DFT results

[r2SCAN+rVV10 on r2SCAN geometries] cubic Cu in Fm-3m, decohesion at a (100) layer of selenium atoms substituting for copper, selenium sheet concentration 3.92/nm², equivalent to 1 in every 4 primitive planar cells, neutral supercell, split at an interlayer distance of 1.79 Å (remark: not checked against measurements): change in unrelaxed cleavage energy per Se atom with respect to the pristine crystal = -1.61 eV, critical stress σc for rigid cleavage, estimated at the r²SCAN peak-stress opening = 18.1 GPa, estimated change in peak cohesive stress (σ_max − σ_max,pure)/σ_max,pure at the r2SCAN peak-traction opening = -28.2 %